Simulation summary

Within linear response in PBEsol, Zr<sub>6</sub>MoBi<sub>2</sub> (P-62m) is found to have a λ<sub>e</sub>-ph of 0.52.